Computed values

crystal; symmetry; system; method; mean isomer shift against Ir metal [mm/s]
Ga6CuIr5; P2/m, No. 10; Ir-193 Mossbauer data; r²SCAN; -0.91